Simulation summary

| Formula | Symmetry | Case | Functional | Remark | Result |
|---|---|---|---|---|---|
| CaIn2Bi | P4/mmm | neutral In-on-Bi antisite, 32-atom cell | r2SCAN+SOC | - | D(E) averaged from about 0.4 eV below to about 0.4 eV above EF 0.440 states/eV per atom |
| Si₂C (disilicon carbide) | I4₁/amd | (110) surface, film thickness 4.6 Å | PBEsol | doubtful: the reference from which the result counts may be unsound | surface energy γ 2.26 J/m2 |
| SrPt2As2 | P21/c | - | HSEsol | - | D(E) averaged from about 0.4 eV below to about 0.4 eV above EF 0.381 states/eV per atom |
| zinc-blende mercury sulfide | - | Ti at the Hg position, 1 out of 27 | PBEsol | - | substitution energy -1.75 eV |
| Al₂Ti₂GeO₉ | C2/m | P at the O position (site 3 of 7), 1 out of 18 | PBEsol | doubtful | total spin magnetic moment of the cell 0.500 Bohr magnetons; largest atomic spin magnetic moment 0.215 Bohr magnetons |
| Ru₂IrSi₃ | P4/mmm | - | TPSS | - | D(E) averaged from about 0.4 eV below to about 0.4 eV above EF 0.542 states/eV per atom |
| HfTa₄Nb₅ (101) surface | P4/mmm | film thickness 12.9 Å | HISS | - | work function φ 3.70 eV |
| AuAg₂ | Immm | Pd at the Au position, 1 out of 9 | r2SCAN | - | unit cell dimension a 2.879 Å; unit-cell edge length b 4.135 Å; cell length c 8.678 Å; doped-site bond distance d_avg, averaged over the 12 nearest neighbours 2.879 Å; change in average atomic volume -0.605 % |
| TiNiAl₅ | P4/mmm | Pt at the Ni position, 1 out of 4 | HSE06 | - | substitution energy -1.00 eV |
| L12 VCo₃ | - | Au at the Co position, 1 out of 24 | LDA | - | D(E) averaged from about 0.4 eV below to about 0.4 eV above EF 1.010 states/eV per atom |
| TiPd₂ (001) surface | I4/mmm | film thickness 8.6 Å | optB88-vdW | doubtful: it includes the strain energy of another functional's geometry | surface energy γ 1.84 J/m2 |
| double perovskite Ba₂DySbO₆ | - | - | PBEsol | - | formation energy from the elements -2.77 eV per atom |